Simulation summary

compound; space group; system; theory; calculated bandgap energy [eV]
GdCl3; P63/m; +1% uniaxial strain along [0001]; DFT (r2SCAN); 3.47
orthorhombic Ga2InN3; Imm2, No. 44; -; HSE06@PBE; 1.62